First-principles data

10H-SiC (P3m1, trigonal), +0.5% equibiaxial strain in (10-10) | HSE | computed bandgap: 2.8 eV; vs measured: unstrained SiC (α, P63mc): band gap 3.03 eV
AuS2I (C2221) | DSH | computed bandgap: 1.4 eV
monoclinic CaGe<sub>4</sub>O<sub>9</sub> (C2, monoclinic), +1% equibiaxial strain in (010) | GGA-PBEsol (remark: without LO-TO splitting) | maximum zone-center phonon frequency (no LO-TO splitting): 857 cm-1
trigonal SrMgCu<sub>2</sub>Zn<sub>2</sub> (P-3m1, trigonal), in the SrMgAu<sub>2</sub>Zn<sub>2</sub> lattice | r²SCAN | DOS near E<sub>F</sub> (about ±0.2 eV): 0.415 states/eV per atom
tetragonal BaAuIn<sub>3</sub> (I4mm, tetragonal), (110)-plane biaxial strain: +2%, cell clamped out of plane | GGA-PBEsol (remark: without LO-TO splitting) | maximum zone-center phonon frequency (no LO-TO splitting): 138 cm-1
CsNaZnO2 (C2/c) | GGA-PBEsol | static k value: 13
rhombohedral LiFe<sub>2</sub>IO<sub>6</sub> (R3, rhombohedral) | r2SCAN+rVV10 | net spin moment: 0.0 μ_B/atom
Sc2Co4BCSi2 (Amm2) | r²SCAN | softest optical mode frequency at q = 0 (negative if unstable): 140.3 cm-1
Ta3Rh5 (Amm2) | GGA-PBEsol (remark: without LO-TO splitting) | maximum zone-center phonon frequency (no LO-TO splitting): 235 cm-1
tetragonal Co<sub>4</sub>Zn (I4/m, tetragonal) | PET-OMat-S (machine-learned potential) | formation enthalpy: 0.0 eV/atom
orthorhombic In<sub>2</sub>Ga<sub>2</sub>AlSb<sub>5</sub> (Imm2, orthorhombic) | PET-OMAD-S (machine-learned potential) | Voigt–Reuss–Hill shear modulus: 22.71 GPa | Young's modulus E in the Hill approximation: 58.33 GPa | Poisson's ratio (Voigt–Reuss–Hill average): 0.284 | Vickers hardness H<sub>V</sub> from an empirical formula: 3.429 GPa | longitudinal sound velocity v<sub>l</sub> (polycrystalline): 3.739 km/s | transverse sound velocity v<sub>t</sub> of the polycrystalline aggregate: 2.052 km/s
monoclinic CdSnPAs (Cc, monoclinic) | r²SCAN | reciprocal of the direction-averaged inverse hole effective mass: 0.081 m_0 | highest Gamma-point phonon wavenumber of the calculated cell: 329.2 cm-1
monoclinic Ta<sub>2</sub>NbRu<sub>6</sub>Pt<sub>3</sub> (C2/m, monoclinic) | GGA-PBEsol | bulk elastic modulus: 307 GPa
tetragonal CdHgSe<sub>2</sub> (I-42d, tetragonal) | GGA-PBEsol | volume per atom: 29 Å³ per atom
Mg2GeZnO4 (Pmm2) | G0W0+BSE | real part of the complex refractive index at 589 nm with excitonic effects: 2.364
Ga4As2BiP (I-4), -0.8% biaxial strain in the (110) plane | HSE | computed bandgap: 0.7 eV